optB88-vdW gives molybdenum tungsten telluride (MoW3Te8) [Pm] (-1.2% uniaxial strain along [100]) a density of states within about 0.4 eV of the Fermi energy of 0.289 states/eV per atom.

vdW-DF predicts that lithium vanadium oxide (LiV2O4) [Fd-3m] (started as Imma) has a density of states within about 0.4 eV of the Fermi energy of 0.654 states/eV per atom, a degree of spin polarisation around EF of 90.66 %, a maximum atom-resolved spin moment of 1.411 μB and a structural energy difference relative to the P21/m form of -58.62 meV/atom.